First-principles data

[DFT-PBEsol] rhombohedral AlGaO3 [#155], -3.6% biaxial strain in the (11-20) plane, other dimensions held: m_e* = 0.36 m0
[PBE+D3(BJ)] rhombohedral Sc2H3Br3 [#155]: m_e* = 0.85 m0
[DFT-PBE] BiSbTe3, sheet, -0.5% biaxial strain in its plane: m_e* = 0.10 m0
[GLLB-SC] hexagonal SiO2 [#180], +1.5% biaxial strain in the (10-10) plane: m_e* = 0.56 m0 [experimental value: SiO2 (amorphous): electron mass 0.5 m_e (film, tunnelling effective mass, thermally grown thin oxide, Fowler-Nordheim tunnelling)]
[DFT (LDA)] trigonal AlGa2AsSb2 [#156]: m_e* = 0.05 m0
[DFT-PBEsol] orthorhombic Cd2Mg3O5 [#71]: m_e* = 0.25 m0
[DFT (LDA)] monoclinic Cd2SSe [#8], +1.5% shear strain between [100] and [010]: m_e* = 0.07 m0
[LDA (VWN)] tetragonal Li3Na2F5 [#139]: m_e* = 0.80 m0
[DFT (LDA)] beta-GaInO3, +1.6% biaxial strain in the (001) plane: m_e* = 0.19 m0
[DFT-r2SCAN] SnSiO4 [P21/c]: m_e* = 0.28 m0
[DFT-PBE] VMnP2S6 [C2] (remark: doubtful): m_e* = 1.27 m0
[DFT-r2SCAN] rhombohedral WMg6SeO12 [#148]: m_e* = 0.83 m0
[DFT-r2SCAN] tetragonal In3P2As [#119], +0.8% biaxial strain in the (100) plane: m_e* = 0.05 m0
[DFT-PBEsol] rhombohedral Zr2SrBaO6 [#160], +2.25% biaxial strain in the (0001) plane, other dimensions held: m_e* = 0.74 m0
[DFT-PBE] HfSiC2 [P63mc], -0.8% biaxial strain in the (0001) plane: m_e* = 0.30 m0
[PBE+D3(BJ)] orthorhombic Si2GeO6 [#21], -2% biaxial strain in the (010) plane: m_e* = 0.55 m0